Simulation summary

* short-circuited W(110)/Pca2_1-ZrO2(001)/W(110) heterostructure, 8 cation planes thick, bcc W strained to fit the film, abrupt single-domain model, polarization counted from cubic fluorite, with 1/2 O removed and 1/2 N added for each outermost cation at its top interface: r²SCAN+rVV10 (remark: not checked against measurements; such voltages were far off in lab checks, mostly with the wrong sign) V_built-in (top-electrode minus bottom-electrode electron barrier, zero electric displacement) -0.31 V
* hexagonal 2H-MoSe2 (P63/mmc) with Se sites 2.08% occupied by I (6.7×10²⁰ dopants/cm³), layered bulk crystal, periodic neutral dopants, pristine r2SCAN+rVV10 cell, no SOC: r²SCAN on r²SCAN+rVV10 geometries (remark: not checked against measurements) VBM shift upon doping, with host-core alignment -0.020 eV, valence-band-edge spectral weight after doping 99 %, I character of the VBM 0.2 %, minority-spin VBM minus majority-spin VBM 0.004 eV, doping-induced conduction band edge shift (aligned at the host cores) -0.082 eV, Bloch spectral weight of the CB edge 86 %
* gaseous W(CO)(NH3), name: ammine(carbonyl)tungsten: G0W0@ωB97X-D3(BJ)//ωB97X-D3(BJ) (remark: not checked against measurements) BE of occupied level 13 (levels counted from the highest, degeneracies grouped) 18.7 eV, BE of occupied level 14 (levels counted from the highest, degeneracies grouped) 29.8 eV, BE of occupied level 15 (levels counted from the highest, degeneracies grouped) 33.9 eV
* diamond (C), lithium at a substitutional site (Li_C), charge +1, spin 1, about C3v symmetry, nucleus: C with 4 C at 1.47 to 1.55 Å, 1.47 Å from the atom with the most spin, mean of 6 alike: DD-PBE0 on HSE06 geometries (remark: may be spin-contaminated) carbon-13 contact hyperfine coupling -8.03 MHz, axial component b of the carbon-13 hyperfine tensor (A∥ = a + 2b) 1.27 MHz, Voronoi spin population of the atom 0.008 electrons
* amorphous-phase Nb2O5, reaction Nb-O + H2S → Nb-SH + H-O of one molecule with one Nb-O bond, scission of a representative 2.01 Å bond, with 5 O around the attacked niobium and 2 Nb subtending 141° at the leaving oxygen: rev-vdW-DF2 on r²SCAN+rVV10 geometries (remark: the same calculation in r2SCAN+rVV10 missed its lab check on reaction energies; a learned potential made the glass; the search is unsure in glasses with a metal; the attacked bond doesn't fully break) energy of the product minus that of the free molecule plus the empty glass 0.91 eV
* Q³ α-cristobalite SiO2(101) surface (4.9 SiOH nm⁻²), band of the bend of OH bonded to Hf and Si (one mode per cell) at the reacting site after the step O-HfCl3* + H2Se → O-HfCl2(SeH)* + HCl (earlier: HfCl4 binds at O-H and loses Cl as HCl), 1.6 nm² surface cell: r²SCAN+rVV10 (remark: not checked against measurements; the product may have lower forms) infrared intensity per cell for polarization perpendicular to the surface 110 km/mol
* a regular Ga-O bond near the interface of Al2O3 on GaN(0001), 0.1 Å into the amorphous Al2O3 from interface 1, the Ga face, (0001), of GaN against Al2O3, total charge 0, reaction: among the atoms of Ga-O + HF, a step that breaks Ga-O, Al-F, O-H and Al-F and forms Ga-F, O-H, O-Al and O-Al: RPBE + transition-state theory with a kT/h prefactor (remark: one path at one site in one model; a more direct path may be much lower; not checked against measurements) log10 kf (kf in s⁻¹, ZPE-corrected) at 125 °C -10.3, log10 kf (kf in s⁻¹, ZPE-corrected) at 400 °C -0.6, decadic logarithm of the ZPVE-corrected rate constant of the reverse reaction in s⁻¹ at 125 °C 7.7, decadic logarithm of the ZPVE-corrected rate constant of the reverse reaction in s⁻¹ at 400 °C 10.0
* hydroxylated monoclinic HfO2(001), with 7.6 bridging OH per nm², surface Hf atom (bonded to 6 O, and to Cl of the adsorbate; 1.1 Å below the adsorbate-free surface's top heavy atom) beside reacted HCl (split into Cl (on Hf) and H (on O)), coverage 0.95 per nm²: r²SCAN on r²SCAN+rVV10 geometries (remark: other products may be lower) Bader atomic charge q(Hf) in the electronic ground state 2.65 e, Bader charge on Hf in the core-hole state, including the charge of the hole 2.77 e
* adsorbate-free GaAs(110), reaction Ga(C2H5)3(g) → Ga(C2H5)2* + C2H5* (dissociative adsorption; Ga(C2H5)2 goes to the As atom and C2H5 to the Ga atom) at two top atoms that face each other across a trough (bare Ga and bare As), 1.35 nm² supercell: r²SCAN+rVV10 R(Ga-As) in the transition-state geometry, new bond 2.58 angstrom, R(C-Ga) in the transition-state geometry, new bond 2.32 angstrom, TS bond length of the Ga–C bond that is cleaved 2.13 angstrom, lower limit of the transition-state imaginary frequency 155 cm^-1
* 4H-SiC (P63mc, hexagonal), magnesium incorporated on the silicon sublattice next to gallium incorporated on the silicon sublattice (Mg_Si–Ga_Si), 4H polytype, charge 0, spin 3/2, on the hexagonal site of Si and the quasi-cubic site of Si, about Cs symmetry, nucleus: Si with 4 C at 1.85 to 1.88 Å, 5.02 Å from the atom with the most spin, mean of 2 alike: DFT-HSE06 Voronoi spin population of the atom 0.001 electrons, atomic s spin population ρs (PAW sphere) -0.003 electrons, p contribution to the site's PAW-sphere spin magnetisation -0.005 electrons, atomic d spin population ρd (PAW sphere) 0.009 electrons
* Ga-O bond cleavage by HF in aqueous solution in Ga(OH)2(H2O)-OZn(OH)(H2O)2 (a cluster model for In, Ga, Zn or Sn oxides such as IGZO or ITO), plus 3 explicit H2O, etchant conc. 1 M, route beginning with attachment of the incoming group to the metal: ωB97M-V/C-PCM//B3LYP-D4 (remark: this method missed its lab check; includes the metal's uptake of water; the metal may hold too few waters; forms with a further bridge, which can be much lower, were left out) ΔG of the reactant complex vs. separated reactants (25 °C) -48.2 kJ/mol, first transition-state free energy referenced to the reactants at infinite separation (gallium–fluorine bond formation, 25 °C) -20.7 kJ/mol, relative Gibbs energy ΔG of the intermediate (bond uncleaved, incoming non-water group bound to the metal, 25 °C, separated reactants as zero) -36.5 kJ/mol, ΔG(isolated reactants → transition state 2) for cleavage of the Ga–O bond at 25 °C -13.6 kJ/mol
* SnS-type Janus monolayer SnSiTe2 having Si–Te atoms on the top face and Sn–Te atoms on the bottom face, fixed-lattice homogeneous switching: DFT (LDA) (remark: not checked against measurements) ferroelectric switching barrier 33.17 meV per 4-atom cell
* Zr-doped 2H-MoS2 (P63/mmc, 12.5% of Mo sites substituted, 2.3×10²¹ cm⁻³), layered bulk crystal, periodically repeated neutral dopants, lattice parameters fixed at the undoped r2SCAN+rVV10 values: r²SCAN on r²SCAN+rVV10 geometries (remark: not checked against measurements) SOC correction to EV − EF in a rigid-band model of the pristine host at equal hole density 0.000 eV
* Zn2SnO4 (P4122), with 6.25% of Zn replaced by Zr (1.5 × 10^21 cm^-3), periodic neutral impurity centers of point group 2, first coordination shell of 6 O, pristine r2SCAN lattice vectors, non-SOC calculation: DFT-r2SCAN (remark: not checked against measurements; another form is close in energy, and other methods may prefer it) doping-induced shift of the lowest sublevel of the split valence band edge -0.436 eV, spectral weight of the lowest VBM-derived level 10 %, energy of the second-lowest VBM-derived level in the doped crystal relative to the undoped VBM -0.101 eV, spectral weight in the next-to-lowest level arising from valence band edge splitting 42 %, third-lowest valence band edge sublevel shift on doping 0.044 eV, spectral weight of the third-lowest level of the split top of the valence band 27 %
* three-pulse thermal ALD process for NiAl with Ni(CO)4 first, Al(CH3)3 second and H2 third on Al-terminated NiAl(100), doses: 10 Pa for 2 s then 100 Pa for 10 s then 100 Pa for 10 s, with 5 s purges: a mean-field microkinetic model on RPBE//rev-vdW-DF2 (worse than guessing on published processes) (remark: this model missed its lab check; growth from the precursor alone may be false; the model has no sink for the precursor's carbon, so any that stays limits growth; saturation is unsure, as dense layers rebuild the surface; the cycles deposit an excess of the co-reactant's metal, with solid C favoured) net per-cycle Al growth at 400 °C 6.6 atoms/nm², net per-cycle Ni growth at 400 °C 0.035 atoms/nm²
* Mo-on-Mo(321) thermal ALD (MoO2(acac)2 → Al(CH3)3), doses: 10 Pa for 2 s then 100 Pa for 10 s, with 5 s purges, acac: acetylacetonate: a mean-field microkinetic model on rev-vdW-DF2 (worse than guessing on published processes) (remark: this model missed its lab check; every site acts as a step edge in the model; the precursor already loosens a ligand as it lands; the model has no sink for the precursor's carbon, so any that stays limits growth; saturation is unsure, as dense layers rebuild the surface; no growth of Mo, with solid C favoured; that may be false, as this functional puts deposition too far uphill) net per-cycle Mo growth at 100 °C 0.00 atoms/nm², net per-cycle Mo growth at 200 °C 0.00 atoms/nm², net per-cycle Mo growth at 300 °C 0.00 atoms/nm²
* amorphous ternary oxide containing indium and gallium in a mole ratio of 1 to 2, O atom (bonded to 1 In and 2 Ga; 3.69 Å from the defect) at interstitial H (charge -1; as a hydroxyl; nearest metals Ga at 2.3 Å, Ga at 2.4 Å, Ga at 2.6 Å, Ga at 3.0 Å and In at 3.3 Å): DFT-r2SCAN (remark: not checked against measurements; a learned potential made the glass; metals trap two of the electrons, and in HSE06 such forms are almost never as stable as charge +1; without the cell's charged background, about 0.2 eV higher per unit of positive charge; with the core hole its sign may differ) O 1s binding energy shift without final-state effects, relative to the O average in the defect-free film 0.00 eV, initial-state oxygen 1s core-electron binding energy minus that of the same atom without the defect 0.05 eV
* amorphous In-Ga-Zn oxide (In:Ga:Zn = 3:1:2), O atom (neighbours Zn at 1.92 Å (which has 4 O), In at 2.03 Å (5 O), In at 2.11 Å (6 O)), defect-free, quenched sample 6, 1 eV broadening, energy scale calibrated to ZnO's measured peak: r²SCAN with a full core hole (remark: not checked against measurements; a learned potential made the glass) X-ray absorption cross-section σ at O K-edge peak 1 of 3 0.85 Mb, cross section at the 2nd of 3 maxima in the O K-edge NEXAFS 0.92 Mb, O K-edge absorption cross section at the 3rd of 3 peaks 0.34 Mb
* amorphous In-Ga-Zn oxide (In:Ga:Zn = 2:3:1), O atom (bonded to 2 Ga at 1.84 to 1.87 Å), defect-free, quenched sample 5: DFT-r2SCAN (remark: such values missed their lab check; a learned potential made the glass) C_Q(¹⁷O) 5.30 MHz, EFG tensor asymmetry 0.69
* dehydrogenation of the ethyl ligand, Ru(C2H5)Cp(CO)2* → Ru(C2H4)Cp(CO)2* + H*, on Ru(0001) bearing 5.0 C2H5 per nm², supercell area of 1.59 nm²: harmonic transition-state theory on optB88-vdW//rev-vdW-DF2 (remark: the same calculation in rev-vdW-DF2 missed its lab check on clean surfaces' barriers; the layer rearranges into a higher form than its reference, and a lower one may exist; the search may have missed a lower arrangement of the layer; any barrier to entering the layer is left out; may be too fast, as any rise to the separated fragments isn't counted) log10 of the reactive sticking coefficient at 300 °C, neglecting site blocking by the layer -5.9
* amorphous ternary oxide containing indium and gallium in a mole ratio of 1 to 5, Ga atom (bonded to 5 O; to 6 O without the defect; 2.33 Å from the defect) at an O vacancy (charge +2; the missing O was bonded to 3 Ga; nearest metals Ga at 2.0 Å, Ga at 2.0 Å, Ga at 2.3 Å, Ga at 2.8 Å and Ga at 3.0 Å): LAK on r²SCAN geometries (remark: such values missed their lab check; a learned potential made the glass) NQCC C_Q for Ga-71 -16.5 MHz
* β-Si3N4(0001) with 6.0 NH2 and 6.0 NH per nm², reaction N-H* + BEt3 → N-BEt2* + C2H6 (first ligand exchange), 1.50 nm² cell: r²SCAN+rVV10 d(B–N) of the new bond in the product 1.41 angstrom
* elementary step AlO* → Al* + O* on Al/Ru-terminated RuAl(110): harmonic transition-state theory on rev-vdW-DF2 (remark: this method missed its lab check on barriers) log₁₀ of the forward rate constant kf (s⁻¹) at 200 °C 10.4, log₁₀ of the forward rate constant kf (s⁻¹) at 300 °C 10.8, log₁₀ of the forward rate constant kf (s⁻¹) at 400 °C 11.1, log10 of the reverse rate constant in s⁻¹ at 300 °C, per site at unit coverages 10.5
* gas-phase dissociative ionization e⁻ + Sc(vinyl)3 → Sc(vinyl)2 + C2H3⁺ + 2 e⁻: CCSD(T)//ωB97X-D3(BJ) (remark: not checked against measurements) thermochemical onset at 0 K 12.43 eV
* Rh (Fm-3m, cubic), atomic chlorine adsorbed on the (111) surface, fcc-site Cl* at the step with bonds to 2 Rh(edge) and 1 Rh(terrace), 1 Cl* per 8.0 Å of close-packed B step (triangular microfacet), unreconstructed vicinal (332), 12.3 Å terraces: DFT-PBEsol vertical distance above the unrelaxed step edge 1.74 angstrom, lateral position relative to the bulk-terminated step edge (lower-terrace side positive) -0.69 angstrom, shortest Cl-Rh interatomic distance 2.38 angstrom
* zircon-type ZrSiO4, hydrogen interstitial next to yttrium incorporated on the zirconium sublattice (H_i–Y_Zr), charge 0, C1 symmetry, local vibrational mode: the 4th highest of 4, a bend or wag of H across its bond to O, in a phonon gap: DFT-r2SCAN (remark: its lab check passed, but had no case like this; the structure may be metastable in r2SCAN) harmonic wavenumber ν̃ 761 cm^-1
* wz-AlN:Ca,Ti with 16.7% Ca and 16.7% Ti as percentages of all cation sites, (0001) film biaxially strained by +3%, one Al32Ca8Ti8N48 SQS, P reversal in 48 f.u., lowest path found, path unconstrained: HSE06 on r²SCAN+rVV10 geometries (remark: not checked against measurements) ferroelectric switching energy barrier 38.0 meV per formula unit
* near-interface V_C for SiO2 on polar-face 4H-SiC (model 3), interface 2: SiO2 on the (000-1) C-polar face of 4H-SiC, site 0.7 Å into the 4H-SiC, 4 Si neighbours: DFT-HSE06 (remark: one site in one model; a metastable level; the defect moves or rebonds away from this site; not converged with the cell's size; this method missed its lab check; includes rebonding) vertical +2-to-+1 level measured from the valence band maximum of 4H-SiC 3.17 eV, E_rel (q: +2 → +1, after the vertical transition) 0.34 eV, vertical +1-to-+2 level measured from the valence band maximum of 4H-SiC 1.25 eV, E_rel (q: +1 → +2, after the vertical transition) 1.59 eV, ΔQ between the relaxed geometries of charge states +2 and +1 14.0 amu^½ Å
* antiferrodistortive TiSrO3, osmium incorporated on the titanium sublattice (Os_Ti), total magnetic moment 0 μB for q = +4 and 1 μB for q = +3: HISS (remark: an unsure charge correction; depends on the cell's size; may include a distortion of the host itself; this method missed its lab check) (3+/4+) level relative to the valence band maximum 0.77 eV, (3+/4+) level's depth below the conduction band minimum 3.29 eV
* gas-phase protolysis Ru(Me-amd)2(CO)2 + H2O2 → Ru(Me-amd)(OOH)(CO)2 + HMe-amd, HMe-amd: N,N'-dimethylacetamidine, Me-amd: N,N'-dimethylacetamidinate: r²SCAN-D4//ωB97X-D3(BJ) (remark: the same calculation in ωB97M-V missed its lab check on activation energies; the saddle lies below the separated products) H(TS) − H(separated reactants) at 298 K on the singlet (S = 0) surface 9.6 kJ/mol
* amorphous ternary oxide containing indium and zinc in a mole ratio of 2 to 1, Zn atom (bonded to 4 O; 3.59 Å from the defect) at an O vacancy (charge 0; the missing O was bonded to 3 In and 1 Zn; nearest metals In at 1.2 Å, In at 2.2 Å, In at 2.4 Å, Zn at 2.6 Å and In at 3.6 Å): DFT-r2SCAN (remark: such values missed their lab check; a learned potential made the glass; it may ionize in a larger cell) ⁶⁷Zn quadrupolar coupling constant C_Q 22.2 MHz, EFG tensor asymmetry 0.82
* bare (010) surface of β-Ga2O3, band of the antisymmetric C-H stretch of CH3 bonded to Si (4 modes per cell) at the reacting site after the step SiMe3(NMe2) → SiMe3* + NMe2*, 1.4 nm² surface cell: rev-vdW-DF2 (remark: the product may have lower forms) average interatomic distance in the bonds that stretch 1.104 angstrom